Calculated properties

Formula & Case & Theory & Remark & Result \\
\hline
zircon-type hafnium silicate & Znᵢ migration, path: the lowest for long-range travel along one line, charge 0 & DFT (r2SCAN) & not checked against measurements & E_mig 0.49 eV; activation volume for migration (positive when the barrier increases with pressure) -1.5 Å³; strain derivative of the migration barrier for biaxial strain in the (001) plane (tensile positive) -117 meV/%; strain derivative of the migration barrier for uniaxial stress along [100] (tensile strain positive) -56 meV/% \\
amorphous SiO₂ carrying 2.1 O-bound trimethylsilyl groups and 2.1 OH on each square nanometer & etch step (*O)3Si(OSi(CH3)3) + HF(g) + NH3(g) → (*O)2SiF(OSi(CH3)3) + *OH + NH3(g) (HF breaking the Si-O back bond, with NH3 as the proton's relay), surface Si with pre-reaction bonds to O of 1.59, 1.61, 1.65 and 1.65 Å, of which the 1.61 Å one breaks, lateral cell area 1.45 nm² & HSE06-D3(BJ)//r2SCAN+rVV10 with a CCSD(T) cluster correction & not checked against measurements; a better way to the gas may need less; one patch of a glass that a learned potential made; one site of one small amorphous model & desorption energy of the gas-phase product 0.58 eV \\
H-covered Ge(110) & reaction Si2Cl6(g) + H* → SiCl3* + SiHCl3(g) (exchange with a surface group; the two bonds swap partners) at a surface Ge atom, surface supercell of 1.36 nm² & HSE06-D3(BJ)//r2SCAN+rVV10 with a ωB97M-V cluster correction & not checked against measurements & transition-state energy relative to the adsorbed state 2.50 eV; ETS relative to separated reactants 2.02 eV; reverse activation energy from the adsorbed products 3.02 eV; max(Ej − Ei) over all states i and later states j of the reaction path, including the desorbed state 2.50 eV \\
rock-salt magnesium oxide & substitutional N impurity at the O site paired with a substitutional N impurity at the O site, charge +3, spin 1/2, about C2v symmetry, nucleus: N with 1 N at 1.19 Å and 6 Mg at 2.17 to 2.54 Å, part of the defect and with the most spin & hybrid DFT (HSE06) & - & ¹⁴N A-tensor eigenvalue of smallest magnitude -17.8 MHz; intermediate-magnitude principal value of the ¹⁴N hyperfine tensor -18.2 MHz; largest-magnitude principal value of the ¹⁴N hyperfine tensor 61.5 MHz; core contribution to A_iso(¹⁴N) -26.0 MHz \\